Simulation summary

r2SCAN+rVV10//rev-vdW-DF2 run on CHNH adsorbed on Ru(10-15) (remark: the same calculation in rev-vdW-DF2 missed its lab check) finished: ΔEf (vs. CH4(g), NH3(g), H2(g)) = 0.32 eV
TASK run on V_Si near the interface of 4H-SiC with SiO2 on both polar c-plane faces, 3.2 Å into 4H-SiC from interface 1 (Si face, (0001), 4H-SiC/SiO2), site bonded to 4 C (remark: one site in one model; the same calculation in HSE06 missed its lab check) finished: defect level (-1/-2) above EV of 4H-SiC = 1.68 eV, defect level (-2/-3) above EV of 4H-SiC = 2.40 eV, defect level (-3/-4) above EV of 4H-SiC = 2.94 eV
r2SCAN ΔSCF on r2SCAN+rVV10 geometries run on bare amorphous InGaZnO4, surface O atom (bonded to Zn and In, and to Si of the adsorbate; 0.9 Å below the adsorbate-free surface's top heavy atom) beside intact adsorbed SiH3(NiPr2), coverage 0.86 per nm² (remark: its lab check passed, but had no case like this; one small patch, and a learned potential made the glass; partly dissociated, with a bond stretched by over 18%; at best metastable, as a reacted form is lower; a bond of the surface opens) finished: O 1s core-level binding energy (CLBE, from the surface's pre-adsorption vacuum level, aligned to one measured peak) = 537.14 eV, XPS chemical shift of O 1s from the substrate component = 1.10 eV, O 1s CLS in the initial-state approximation, relative to the substrate peak = 0.66 eV, final-state (screening) contribution to the O 1s binding energy shift from the substrate line = 0.44 eV
optB88-vdW//rev-vdW-DF2 run on reaction cyclo[CH2CHCHCHCHCH]* → C6H6* + H* on Si-terminated tetragonal WSi2(112) (remark: not checked against measurements) finished: energy of reaction with all species adsorbed separately = -0.25 eV